Computed values

When a (100)-oriented Ca4BiTe2I surface (space group I4/mmm, No. 139) (thickness t = 12.7 Å) is calculated with GGA-PBEsol, the surface energy is 0.34 J/m2.
We ran HSE06 hybrid DFT on the (100) surface of MnFeSn4 (space group I422) (12.9 Å film) (remark: doubtful: it includes the strain energy of another functional's geometry) and found that its surface energy is 0.81 J/m2.
When a (100)-oriented Cu2Zn3 surface (space group Fdd2, No. 43) (thickness t = 8.7 Å) is calculated with GGA-PBEsol, the surface energy is 1.14 J/m2.
We ran HISS on a (100)-oriented Ga3Al2P5 surface (space group C2, No. 5) (thickness t = 17.2 Å) (remark: doubtful: it includes the strain energy of another functional's geometry) and found that its surface energy is 1.58 J/m2.
We ran r2SCAN meta-GGA on a (10-11)-oriented MnPt2Sn4 surface (space group R-3m, No. 166) (thickness t = 11.1 Å) and found that its surface energy is 0.81 J/m2.
We ran r2SCAN meta-GGA on a (010)-oriented Li2ZrO3 surface (space group Cmmm, No. 65) (thickness t = 19.0 Å) and found that its surface energy is 0.66 J/m2.
When a (10-10)-oriented CaAs surface (space group P-62m, No. 189) (thickness t = 11.3 Å) is calculated with DFT-LDA (remark: doubtful: it includes the strain energy of another functional's geometry), the surface energy is 0.99 J/m2.
We ran GGA-PBEsol on a (110)-oriented Sc5RuPd4 surface (space group P4/mmm, No. 123) (thickness t = 4.6 Å) and found that its surface energy is 1.45 J/m2.
We ran GGA-PBEsol on a (110)-oriented Al3PAs2 surface (space group Cmc21, No. 36) (thickness t = 11.9 Å) and found that its surface energy is 0.80 J/m2.
We ran HSE06 hybrid DFT on a (100)-oriented Pb3SnSe4 surface (space group I4/mmm, No. 139) (thickness t = 15.2 Å) (remark: doubtful: it includes the strain energy of another functional's geometry) and found that its surface energy is 0.18 J/m2.
We ran r2SCAN+rVV10 on a (11-20)-oriented MgSc2MnO6 surface (space group R-3, No. 148) (thickness t = 7.9 Å) (remark: doubtful: it includes the strain energy of another functional's geometry) and found that its surface energy is 1.64 J/m2.
We ran r2SCAN+SOC on a (101)-oriented HfPd4Zn5 surface (space group P4/mmm, No. 123) (thickness t = 6.0 Å) (remark: doubtful: it includes the strain energy of another functional's geometry) and found that its surface energy is 1.67 J/m2.
When a (100)-oriented NaLiTe surface (space group P4/nmm, No. 129) (thickness t = 6.7 Å) is calculated with GGA-PBEsol, the surface energy is 0.45 J/m2.
We ran PET-OMAD-S (machine-learned potential) on a (11-20)-oriented Hg2Zn3Se2Te3 surface (space group R3m, No. 160) (thickness t = 6.5 Å) and found that its surface energy is 0.28 J/m2.
We ran PET-MAD-S 1.6 (machine-learned potential) on a (110)-oriented ScZr4Cu surface (space group P4/mmm, No. 123) (thickness t = 8.9 Å) and found that its surface energy is 1.59 J/m2.
We ran HSE06 hybrid DFT on a (110)-oriented AgGaOS surface (space group P21/c, No. 14) (thickness t = 9.2 Å) and found that its surface energy is 0.25 J/m2.
We ran r2SCAN+rVV10 on a (001)-oriented ZnMoO4 surface (space group P2/c, No. 13) (thickness t = 7.3 Å) and found that its surface energy is 1.26 J/m2.
We ran DFT-LDA on a (100)-oriented RhAsS surface (space group Pmn21, No. 31) (thickness t = 9.1 Å) (remark: doubtful: it includes the strain energy of another functional's geometry) and found that its surface energy is 1.70 J/m2.
When a (001)-oriented MoCoNi2 surface (space group Cmcm, No. 63) (thickness t = 6.2 Å) is calculated with HSE06 hybrid DFT (remark: doubtful: it includes the strain energy of another functional's geometry), the surface energy is 2.48 J/m2.
We ran PBEsol+D3 on a (110)-oriented Mg3Zn2In surface (space group P4/mmm, No. 123) (thickness t = 6.9 Å) (remark: doubtful: it includes the strain energy of another functional's geometry) and found that its surface energy is 1.12 J/m2.
When a (001)-oriented Ti2TaW2Mo4 surface (space group C2/m, No. 12) (thickness t = 6.7 Å) is calculated with HSE06 hybrid DFT (remark: doubtful: it includes the strain energy of another functional's geometry), the surface energy is 2.89 J/m2.
When a (100)-oriented In3B2PAs4 surface (space group Imm2, No. 44) (thickness t = 5.7 Å) is calculated with PET-OMat-S (machine-learned potential), the surface energy is 0.42 J/m2.
When a (10-10)-oriented MgCd3Zn2S6 surface (space group P31m, No. 157) (thickness t = 17.9 Å) is calculated with r2SCAN meta-GGA, the surface energy is 0.40 J/m2.
When a (010)-oriented TiAl surface (space group Pmma, No. 51) (thickness t = 17.4 Å) is calculated with mBEEF (remark: doubtful: it includes the strain energy of another functional's geometry), the surface energy is 1.61 J/m2.
We ran EAM (force field) on the (11-20) surface of Co2AgAl4 (space group R-3m) (7.0 Å film) and found that its surface energy is 1.28 J/m2.
We ran AM05 on the (010) surface of Mg2AgInS4 (space group Cm) (8.1 Å film) (remark: doubtful: it includes the strain energy of another functional's geometry) and found that its surface energy is 0.44 J/m2.
We ran PET-OMat-S (machine-learned potential) on the (11-20) surface of NaPdO6I (space group P312) (7.7 Å film) and found that its surface energy is 1.15 J/m2.
We ran r2SCAN meta-GGA on the (100) surface of BaAuSn3 (space group I4mm) (7.5 Å film) and found that its surface energy is 0.51 J/m2.
We ran r2SCAN meta-GGA on the (10-10) surface of RhAl6Ge2 (space group P-62m) (17.5 Å film) and found that its surface energy is 0.74 J/m2.
When a (100)-oriented SrAl2Te4 surface (space group I422, No. 97) (thickness t = 8.2 Å) is calculated with r2SCAN meta-GGA, the surface energy is 0.18 J/m2.
When a (11-20)-oriented Cs4ZnAs2 surface (space group R-3m, No. 166) (thickness t = 12.3 Å) is calculated with PET-OMat-S (machine-learned potential), the surface energy is 0.16 J/m2.
When a (110)-oriented Hf4MoPd surface (space group P4/mmm, No. 123) (thickness t = 7.0 Å) is calculated with HSE06 hybrid DFT (remark: doubtful: it includes the strain energy of another functional's geometry), the surface energy is 1.81 J/m2.